aqueous conversion of [VOF(OH)2(H2O)]⁻ (distorted trigonal bipyramidal, doublet) to [VOF(OH)2]⁻ (tetrahedral, doublet), balanced by liquid water
functional: LC-ωPBE-D3(BJ)/SMD//B3LYP-D4 with no outer waters
remark: not checked against measurements
standard Gibbs free energy change at 25 °C: 11.4 kJ/mol

zinc-blende SiGe in F-43m, Ag on Si's site, an ordered alloy, charge 0, spin 1/2, about Cs symmetry, nucleus: Ag with 4 Ge at 2.47 to 2.54 Å, part of the defect, 2.53 Å from the atom with the most spin
functional: DD-PBE0 on HSE06 geometries
remark: transition-metal guests' couplings missed their lab check; not the lowest state that a search found; not HSE06's ground state; may be spin-contaminated; sensitive to the k-mesh; rough, as it's sensitive to the k-mesh
isotropic component of the silver-107 hyperfine tensor: 12.5 MHz
b(¹⁰⁷Ag) (A∥ = a + 2b): 20.2 MHz

amorphous Ga-Zn oxide (Ga:Zn = 2:1), Ga atom (neighbours O at 1.83, 1.84, 1.85 and 1.88 Å; nearest metal Zn at 3.09 Å; 2.07 Å from the defect) at an O vacancy (charge +2; the missing O was bonded to 3 Ga; nearest metals Ga at 2.1 Å, Ga at 2.1 Å, Ga at 2.6 Å, Ga at 2.8 Å and Zn at 2.9 Å)
functional: LAK ΔSCF on r2SCAN geometries
remark: not checked against measurements; a learned potential made the glass; without the cell's charged background, about 0.2 eV higher per unit of positive charge
Ga 2p core-level shift (CLS) from the mean Ga binding energy in the pristine film: 0.58 eV

bare Cu(110), ordered monolayer of the carboxylic acid C11H5F17O2 (R-COOH → RCOO* + ½ H2, R = 1H,1H,2H,2H-perfluorodecyl), 3.72 molecules per nm², 2 per cell
functional: optB88-vdW on rev-vdW-DF2 geometries
remark: not checked against measurements; noisy by about 0.05 eV
WF of the uncoated surface: 4.77 eV

amorphous In-Ga-Zn-O (In:Ga:Zn = 2:1:2), O atom (bonded to 1 In, 1 Ga and 1 Zn; 3.60 Å from the defect) at an O vacancy with one H 3.5 Å away (charge -1; as H on metal; the missing O was bonded to 2 In and 1 Zn; the metals nearest to the vacant site are In at 1.6 Å, Zn at 1.7 Å, Zn at 1.8 Å, In at 3.6 Å and Zn at 4.0 Å)
functional: DFT-r2SCAN
remark: such values missed their lab check; a learned potential made the glass; metals trap two of the electrons, and in HSE06 such forms are almost never as stable as charge +1
¹⁷O QCC (C_Q): 4.43 MHz
quadrupolar asymmetry parameter ηQ: 0.59

amorphous In-Ga-Zn-O (In:Ga:Zn = 1:3:6), Ga atom (bonded to 4 O; 3.44 Å from the defect) at an O vacancy (charge 0; the missing O was bonded to 1 Ga and 3 Zn; nearest metals Ga at 1.6 Å, Zn at 1.6 Å, Zn at 2.1 Å, Zn at 2.4 Å and Ga at 3.4 Å)
functional: DFT-r2SCAN
remark: such values missed their lab check; a learned potential made the glass
⁷¹Ga quadrupole coupling constant (C_Q): 8.8 MHz
quadrupolar asymmetry parameter ηQ: 0.56

reaction Ir(C2H4)2(Cp)* → Ir(cyclo[CCHCHCHCH])(C2H4)2* + H* on Ir(111) precovered with 5.6 CO per nm², 1.61 nm² cell
functional: rev-vdW-DF2
remark: this method missed its lab check on clean surfaces' barriers
barrier height from the adsorbed reactant to the transition state: 0.41 eV

amorphous In-Ga-Zn-O (In:Ga:Zn = 4:1:1), In atom (bonded to 6 O at 2.10 to 2.21 Å), defect-free, quenched sample 7
functional: LAK on r2SCAN geometries
remark: such values missed their lab check, which had only other elements; a learned potential made the glass
quadrupole coupling constant C_Q of ¹¹⁵In: -101 MHz

alpha-Al2O3, Bi-for-Al substitution, charge +2
functional: DFT-PBEsol
interatomic separation r(Bi-O) for the 3 O atoms closest to Bi: 2.03 Å
Bi–O stretching force constant for the 3 nearest O neighbors: 16.9 eV/Å²
distance from Bi to each of its 4th through 6th closest O neighbors: 2.13 Å
Bi–O stretching force constant for the 4th to 6th nearest O atoms: 8.9 eV/Å²

wurtzite AlN in P63mc, Ge on Al's site next to Si on Al's site, charge -2, Cs symmetry, local vibrational mode: the only one, mainly a stretch of N-Si
functional: DFT-r2SCAN
wave number within the harmonic approximation: 1058 1/cm
vibrational wavenumber in the harmonic approximation using a cell with 72 sites and a single k point: 1031 1/cm
harmonic frequency with the defect's ²⁸Si replaced by ³⁰Si: 1051 1/cm
ν̃_harm (¹⁴N → ¹⁵N at an N 1.65 Å from the defect Si): 1033 1/cm

reaction of Ta(OH)Br4 with H2O to form Ta(OH)2Br3 and HBr in the gas phase
functional: ωB97X-D3(BJ)
reacting Ta-Br bond length in reactant 1: 2.43 Å
Mayer bond order of the reacting Ta-Br bond in the first reactant: 1.20
q_Hirshfeld(Ta) in the first reactant: 0.59 e
reacting H-O bond distance in reactant 2: 0.96 Å
MBO of the reacting H–O bond in reactant 2: 1.00

α-cristobalite SiO2(101) with 4.9 single silanols per nm², reaction O-GaEt2* + OH → O-GaEt(OH)* + Et (ligand's substitution by a radical; following O-H* + GaEt3 → O-GaEt2* + C2H6; the grafted Ga is bonded to one O and one OH of the surface), 1.63 nm² cell
functional: rev-vdW-DF2//r2SCAN+rVV10
remark: not checked against measurements; an electron probably moves on adsorption; the surface has already gained unpaired spins
adsorption energy prior to reaction, negative for binding: -2.33 eV

hydroxyl-covered wurtzite ZnO(0001) bearing 5.6 μ-OH per nm², etch step *Zn + *OH + HF(g) + H2O(g) → *Zn-F + H2O(g) + H2O(g) (HF turning OH into H2O, with H2O as the proton's relay), 1.08 nm² cell
functional: r2SCAN+rVV10
remark: other bonds change too; the polar slab has an unscreened field; the saddle covers only a later part of the step
zero-point correction to the activation barrier (from the start of the path): -0.05 eV
ZPE correction to ETS (referenced to the separated reactants): 0.27 eV

bimolecular gas-phase insertion step SiHCl + NbCl5 → Nb(SiHCl2)Cl4
functional: PW6B95-D3(BJ)//ωB97X-D3(BJ)
remark: the same calculation in ωB97M-V missed its lab check on transition metals' reaction enthalpies; an atom bridges the metal and another atom in the product
enthalpy change of the reaction at 298 K: -198.0 kJ/mol

HiPr-amd adsorbed on Al/Cu-terminated θ-CuAl2(101), HiPr-amd: N,N'-diisopropylacetamidine
functional: r2SCAN+rVV10//rev-vdW-DF2
remark: the same calculation in rev-vdW-DF2 missed its lab check
energy of adsorption (negative = exothermic): -1.71 eV
formation energy (gas-phase references: CH4, NH3, H2): 5.89 eV

metathesis reaction Nb(CH3)3Cl2(g) + SiH3N(CH3)2(g) → Nb(N(CH3)2)(CH3)3Cl(g) + SiH3Cl(g)
functional: transition-state theory with Eckart tunneling on PBE0-D3(BJ)//ωB97X-D3(BJ)
remark: not checked against measurements
common logarithm of the high-pressure limiting rate coefficient in cm³ molecule⁻¹ s⁻¹ at 100 °C: -25.7
common logarithm of the high-pressure limiting rate coefficient in cm³ molecule⁻¹ s⁻¹ at 200 °C: -23.7
common logarithm of the high-pressure limiting rate coefficient in cm³ molecule⁻¹ s⁻¹ at 300 °C: -22.4
common logarithm of the high-pressure limiting rate coefficient in cm³ molecule⁻¹ s⁻¹ at 400 °C: -21.4